Calculated properties

* CrTaO4 (Cmmm), neutral Cr-on-Ta antisite, 24-atom cell: PBEsol density of states within about 0.4 eV of the Fermi level 0.227 states/eV per atom, spin polarisation near the Fermi level 99.72 %, net spin moment of the cell 13 μB, largest spin moment on one atom 2.545 μB
* orthorhombic ordered Hf₀.₂₅Zr₀.₇₅N (#69): PBE density of states within about 0.4 eV of the Fermi level 0.311 states/eV per atom